DFT results

formula  space group  case  functional  result  measured
AgNa3Cl3Br  Pm-3m  -  r2SCAN  mean electron mass 0.36 m_e  -
AgNaS  Cmme  -  PBEsol  transverse speed of sound in a polycrystal 1.347 km/s; elastic Debye temperature 158.1 K  -
Ga5P3Sb2  R3m  -  PET-OMat-S (machine-learned potential)  volume 24.3 Å³/atom  -
theta-aluminum(III) oxide  C2/m  -  HSE06  calculated smallest direct gap 6.875 eV  Al2O3 (hR10, R-3c): band gap = 8.7 eV (ceramic, >99% purity)
B1 aluminium nitride  -  -  PBEsol  calculated band gap 4.54 eV  AlN (wurtzite, P63mc): band gap = 6.28 eV (300 K)
Sn2Ag2LaSr  P-3m1  -  r2SCAN  energy of formation -0.63 eV/atom  -
K4SiCN4  C2/m  -  mBEEF  calculated band gap 1.60 eV  -
PbNiCu2O4  P2/m  in the Cu2NiSnO4 lattice  PBEsol+SOC  calculated band gap 0.00 eV  -